Computed values

a proton bound to O at the 180° domain wall on (100) in tetragonal PbTiO3 (with a and b clamped to SrTiO3, charge +1, defect at (0.5, 0.5, 0) of the non-polar parent's cell, one defect per 65 Å² of wall, wall moving held flat) was studied in r2SCAN+rVV10 (remark: not checked against measurements; the path didn't fully converge; the true top may be higher; uncorrected for its images' field, which can attract the wall), where its activation energy for the domain wall to step through the defect (easier direction) equals 0.162 eV, its activation energy for the domain wall to step through the defect (harder direction) equals 0.162 eV, its overall migration barrier of the domain wall past the defect in the easier direction equals 0.487 eV and its ΔE_barrier for the DW to pass the defect, overall, harder direction equals 0.488 eV. the loss of SiCl2 from cyclo[CH(SiCl2)CHCHCHCH](a) to give Cp(a) + SiCl2(a) on δ-phase Ni2Si (Ni-terminated (100) surface, cell edges b < a < c) was studied in rev-vdW-DF2 (remark: this method missed its lab check), where its forward barrier E_a,fwd, referenced to the adsorbed reactant equals 1.32 eV. The reaction Ru(EtCp)2 → Ru(EtCp)* + EtCp* (Ru(EtCp)2 = bis(ethylcyclopentadienyl)ruthenium) at a full inhibitor layer of trichloro(propyl)silane (bound by Si(nPr)Cl3 → SiC3H7Cl2* + Cl*; 2.0 per nm²) on Cu (111), bare (1.48 nm² supercell, gas pressure 10 Pa) was studied in transition-state theory on r2SCAN+rVV10 (remark: not checked against measurements; a surface atom is drawn up, over an unknown barrier; from a constrained structure, not a true saddle; the final products' energy is unknown; the inhibitors move aside, over an unknown barrier; with estimated vibrations), where its log10 of the net turnover frequency in s⁻¹ at 150 °C, neglecting competing reactions equals -23.4, its log10 of the net turnover frequency in s⁻¹ at 250 °C, neglecting competing reactions equals -19.1 and its log10 of the net turnover frequency in s⁻¹ at 350 °C, neglecting competing reactions equals -16.1. a free-standing (-111) film of 6 cation layers cut from monoclinic (P21/c) HfO2 (bare, doped with 1 N for O and 1 F for O per 44 Å² cell, dopants in the second cation layer) was studied in r2SCAN on r2SCAN+rVV10 geometries (remark: the same calculation in r2SCAN+rVV10 missed its lab check), where its dopant segregation energy ΔE_seg from the middle of the film (negative when favoured) equals -0.137 eV per N. polar orthorhombic (Pca21) Hf0.5Zr0.5O2 with In on 3.12% of the cation sites and Ta on 3.12% of the cation sites (stress-free, one quasi-random Hf15Zr15InTaO64 cell) was studied in r2SCAN+rVV10, where its cell volume per cation equals 33.47 Å³ and its mean polar shift of the anions from ideal fluorite positions equals 0.287 Å. The reaction O-H* + Ru(tmm)(CO)3 → O-Ru(CO)3(tmm·H)* (Ru(tmm)(CO)3 = tricarbonyl(trimethylenemethane)ruthenium) at a full inhibitor layer of butyl(dimethylamino)dimethylsilane (bound by SiMe2(nBu)(NMe2) + H* → SiC6H15* + C2H7N; 0.7 per nm²) on methylated amorphous SiO2 (a model of SiOCH), with 2.8 Si-CH3 and 1.4 OH per nm² (1.45 nm² cell) was studied in rev-vdW-DF2//r2SCAN+rVV10 (remark: not checked against measurements; a higher saddle may lie on the way; an unconfirmed saddle; one patch of a glass that a learned potential made; the slab may have a lower form), where its apparent activation energy relative to the separated reactants equals 1.02 eV, its reaction barrier from the adsorbed state equals 1.55 eV and its transition-state destabilization by the inhibitor (positive if raised), inhibited minus uninhibited surface at their respective best sites equals 0.55 eV. GaN (wurtzite), Mg content 12.5% and Ge content 12.5% of cation sites (cell and ions relaxed to zero stress, single Ga36Mg6Ge6N48 SQS cell) was studied in DFT-PBEsol (remark: not checked against measurements), where its unit-cell dimension a equals 3.200 Å and its unit-cell parameter c equals 5.195 Å. An O atom (bonded to 1 In, 1 Ga and 1 Zn; 3.24 Å from the defect) at an O vacancy (charge 0; the missing O was bonded to 2 Ga and 1 Zn; nearest metals Ga at 1.4 Å, Ga at 1.7 Å, Zn at 2.0 Å, Zn at 3.0 Å and In at 3.2 Å) in amorphous oxide with a metal composition of In:Ga:Zn = 2:1:2 was studied in LAK on r2SCAN geometries (remark: such values missed their lab check; a learned potential made the glass), where its ¹⁷O quadrupole coupling C_Q (eQV_zz/h) equals -3.41 MHz. Within DFT-r2SCAN, an H atom (neighbours Ga at 1.59 Å (which has 3 O), Zn at 1.84 Å (4 O); nearest O at 2.50 and 2.75 Å) at an O vacancy holding one H (charge 0; as H on metal; the missing O was bonded to 1 In, 1 Ga and 1 Zn; nearest metals Ga at 1.8 Å, Zn at 2.1 Å, In at 2.5 Å, Zn at 2.7 Å and Zn at 3.2 Å) in InGaZnO4 in the amorphous state (remark: not checked against measurements; a learned potential made the glass; it may ionize in a larger cell; this form is never the stable one in HSE06) is found to have a one-third of the trace of the ¹H hyperfine tensor of 15.1 MHz, a smallest-magnitude eigenvalue of the ¹H hyperfine matrix of 12.0 MHz, a principal hyperfine parameter A_ii of ¹H (second largest in magnitude) of 12.8 MHz and a ¹H hyperfine interaction along the principal axis of strongest coupling of 20.5 MHz. A P dopant on a Si site adjacent to a P dopant on a Si site in beta-Si3N4 (charge +1, spin 1/2, about C1 symmetry, nucleus: P with 4 N at 1.58 to 1.67 Å, part of the defect, 3.11 Å from the atom with the most spin) was studied in DD-PBE0 on HSE06 geometries (remark: this charge is never the stable one), where its Voronoi atomic spin population ρ equals 0.047 electrons. Within PBEsol on r2SCAN+rVV10 geometries, a shorted capacitor of polar (Pca21) Hf0.5Zr0.5O2 (111) between Ru(0001) electrodes (6 cation planes thick, ordered alloy, hcp Ru strained to fit the film, abrupt single-domain model, polarization counted from cubic fluorite, with 1 O removed for each outermost cation at its top interface, polarized toward the top interface) (remark: not checked against measurements) is found to have a change in electron barrier height at the top interface relative to the stoichiometric interface of -0.52 eV. Ge on Al's site next to a vacancy of Al in alpha-Al2O3 (R-3c) (charge -2, atom: Ge with 6 O at 1.85 to 1.94 Å, part of the defect) was studied in HSE06 ΔSCF on r2SCAN geometries (remark: such values missed their lab check), where its Ge 2p core-level binding energy shift relative to substitutional Ge on the Al site in charge state +1 equals -1.59 eV.